Computed values

Task: estimate the DFT-LDA result for As_{S} (site 1 of 2) in Hf3S4Se2 (space group #164) (As doping level: 25%).
Answer: calculated E_gap (HOMO-LUMO) 0.000 eV

Q: What does RPBE+D3 give for Bi_{Sn} (site 3 of 3) in Sn3SSe5 (space group #156) (substitution level 1/12) (remark: doubtful: the moment doesn't fit the electron count, so bands are partly filled on this k-mesh)?
A: The calculated E_gap (HOMO-LUMO) is 0.000 eV.

Task: estimate the GGA-PBEsol result for neutral V_{Sn} (next to 3 Ge and 1 Si) in Sn3Ge5Si4 (space group #156) (36-site supercell) (remark: doubtful: the cell isn't fully relaxed).
Answer: calculated E_gap (HOMO-LUMO) 0.000 eV

Q: What does r2SCAN meta-GGA give for Zr4S2Se3Te3 (space group P3m1)?
A: The calculated E_gap (HOMO-LUMO) is 0.035 eV.

Q: What does GGA-PBEsol give for neutral Ga_{Sb} in Ga4SbAs3 (space group #215) (32-site supercell) (remark: doubtful: the moment doesn't fit the electron count, so bands are partly filled on this k-mesh)?
A: The calculated E_gap (HOMO-LUMO) is 0.000 eV.

Q: What does GGA-PBE give for Ga2SbAs (space group #25)?
A: The calculated E_gap (HOMO-LUMO) is 0.000 eV.

Task: estimate the HSE06 hybrid DFT result for Co_{Li} in LiKTe (space group #129) (biaxial ε∥ = +1.5% on (001), 12.5% Co).
Answer: calculated E_gap (HOMO-LUMO) 1.170 eV, net magnetic moment of the simulation cell (spin only) 2 μB and highest spin magnetic moment among all atomic sites 1.913 μB

Task: estimate the GGA-PBE result for La substituting for Hf in HfSnS2Se2 (space group Pm) (1 in 4).
Answer: calculated E_gap (HOMO-LUMO) 0.000 eV

Q: What does HSE06 hybrid DFT give for Sr6Mg11AlSb12 (space group P31m) (remark: doubtful: the moment doesn't fit the electron count, so bands are partly filled on this k-mesh)?
A: The calculated E_gap (HOMO-LUMO) is 0.000 eV and the highest spin magnetic moment among all atomic sites is 0.020 μB.

Task: estimate the HSE03 result for Ge_{As} in zincblende InAs (Ge doping level: 25%).
Answer: calculated E_gap (HOMO-LUMO) 0.000 eV

Q: What does HSE06@PBE give for Sb6SeTe8 (space group #1) (remark: doubtful: the step to a band edge, which was taken from another method's bands, may not hold here)?
A: The calculated E_gap (HOMO-LUMO) is 0.078 eV.

Q: What does GGA-PBEsol give for a 2D sheet of HfSTe (biaxial strain ε∥ = +2.4%)?
A: The calculated E_gap (HOMO-LUMO) is 0.017 eV.

Task: estimate the r2SCANh result for Pt_{Li} in Li2PNO6 (space group #155) (Pt doping level: 12.5%).
Answer: calculated E_gap (HOMO-LUMO) 0.000 eV, net magnetic moment of the simulation cell (spin only) 1 μB and highest spin magnetic moment among all atomic sites 0.863 μB

Q: What does r2SCAN meta-GGA give for Sn_{Al} (site 1 of 2) in Al2GaSb3 (space group #156) (substitution level 1/8)?
A: The calculated E_gap (HOMO-LUMO) is 0.000 eV.

Q: What does HSE06@PBE give for neutral Zn_{i} in ZnCdSSe (space group #8) (36-site supercell)?
A: The calculated E_gap (HOMO-LUMO) is 0.726 eV.

Task: estimate the HSE06 hybrid DFT result for neutral Al_{P} (next to 3 Al and 1 Ga) in Al5GaP6 (space group #21) (24-site supercell).
Answer: calculated E_gap (HOMO-LUMO) 0.000 eV and highest spin magnetic moment among all atomic sites 0.000 μB

Q: What does PBE+D3(BJ) give for a neutral Se vacancy (site 1 of 6) in Hf3ZrSe6Te2 (space group Pm) (24-atom cell) (remark: doubtful: the moment doesn't fit the electron count, so bands are partly filled on this k-mesh)?
A: The calculated E_gap (HOMO-LUMO) is 0.000 eV.

Q: What does HSE06 hybrid DFT give for a neutral O vacancy (site 3 of 8) in VS2O8 (space group R3) (33-atom cell)?
A: The calculated E_gap (HOMO-LUMO) is 2.500 eV, the net magnetic moment of the simulation cell (spin only) is 3 μB and the highest spin magnetic moment among all atomic sites is 0.794 μB.

Q: What does GGA-PBEsol give for a neutral Si vacancy (site 1 of 5) in Ge3Si5 (space group Cm) (32-atom cell)?
A: The calculated E_gap (HOMO-LUMO) is 0.000 eV.

Q: What does r2SCAN meta-GGA give for Bi_{Se} (next to 4 Cd) in Cd2ZnSe2Te (space group #156) (Bi doping level: 25%)?
A: The calculated E_gap (HOMO-LUMO) is 0.000 eV.

Task: estimate the GGA-PBE result for P_{Te} (next to 6 Sn) in PbSn3Te4 (space group #221) (substitution level 1/16).
Answer: calculated E_gap (HOMO-LUMO) 0.000 eV

Task: estimate the DFT-LDA result for Bi_{Sn} (next to 6 S) in SnSSe (space group #156) (substitution level 1/8).
Answer: calculated E_gap (HOMO-LUMO) 0.000 eV

Q: What does GGA-PBE give for Si_{N} (site 2 of 7) in AlGaIn5N7 (space group #8) (substitution level 1/21) (remark: doubtful: the moment doesn't fit the electron count, so bands are partly filled on this k-mesh)?
A: The calculated E_gap (HOMO-LUMO) is 0.000 eV.

Q: What does GGA-PBEsol give for neutral V_{As} in Sr2CsAsCl2 (space group #187) (24-site supercell) (remark: doubtful: the moment doesn't fit the electron count, so bands are partly filled on this k-mesh)?
A: The calculated E_gap (HOMO-LUMO) is 0.000 eV.

Q: What does HSE03 give for neutral Te_{Ga} (site 3 of 3) in a sheet of GaTe (36-site supercell)?
A: The calculated E_gap (HOMO-LUMO) is 0.792 eV, the net magnetic moment of the simulation cell (spin only) is 1 μB and the highest spin magnetic moment among all atomic sites is 0.200 μB.

Q: What does rVV10 give for P_{Te} (next to 3 Sb) in InSbSTe2 (space group #160) (substitution level 1/14)?
A: The calculated E_gap (HOMO-LUMO) is 0.000 eV.

Task: estimate the GGA-PBEsol result for Si substituting for Ga in TlGaPAs (space group Pmm2) (25% Si).
Answer: calculated E_gap (HOMO-LUMO) 0.000 eV

Task: estimate the PBE+D3(BJ) result for Sb2Te3 (space group #166).
Answer: calculated E_gap (HOMO-LUMO) 0.087 eV

Q: What does revPBE give for BaB6 (space group #166) (at a (111) biaxial strain of +3%)?
A: The calculated E_gap (HOMO-LUMO) is 0.110 eV.

Q: What does GGA-PBEsol give for Cd substituting for In in InGaSb2 (space group P3m1) (1 in 9)?
A: The calculated E_gap (HOMO-LUMO) is 0.000 eV.

Q: What does HSEsol give for N_{O} (site 3 of 3) in Mg4CdO5 (space group #119) (N doping level: 20%)?
A: The calculated E_gap (HOMO-LUMO) is 0.000 eV, the net magnetic moment of the simulation cell (spin only) is 1 μB and the highest spin magnetic moment among all atomic sites is 0.718 μB.

Q: What does PBE0 give for C substituting for N in wurtzite InN (space group P63mc) (25% C)?
A: The calculated E_gap (HOMO-LUMO) is 0.000 eV.